amorphous ternary oxide containing indium and gallium in a mole ratio of 1 to 5, O atom (bonded to 3 Ga; 2.59 Å from the defect) at an O vacancy holding two H (charge +2; as one H on metal and a hydroxyl; the missing O was bonded to 1 In and 2 Ga; nearest metals Ga at 1.8 Å, Ga at 1.9 Å, In at 2.3 Å, Ga at 3.1 Å and Ga at 3.3 Å) by r2SCAN (remark: not checked against measurements; a learned potential made the glass; without the cell's charged background, about 0.2 eV higher per unit of positive charge; with the core hole its sign may differ) -> initial-state O 1s core-level shift (CLS) from the mean O binding energy in the defect-free film 0.39 eV, O 1s binding energy shift in the initial-state approximation, relative to the same atom without the defect 0.14 eV
amorphous ternary oxide containing gallium and zinc in a mole ratio of 1 to 1, O atom (bonded to 2 Ga and 2 Zn; 3.87 Å from the defect) at interstitial H (charge +1; as a hydroxyl; nearest metals Ga at 2.4 Å, Zn at 2.5 Å, Ga at 2.6 Å, Zn at 3.1 Å and Zn at 3.1 Å) by r2SCAN (remark: not checked against measurements; a learned potential made the glass; includes a lasting rearrangement of the glass; without the cell's charged background, about 0.2 eV higher per unit of positive charge; with the core hole its sign may differ) -> initial-state O 1s core-level shift (CLS) from the mean O binding energy in the defect-free film 0.49 eV, O 1s binding energy shift in the initial-state approximation, relative to the same atom without the defect 0.01 eV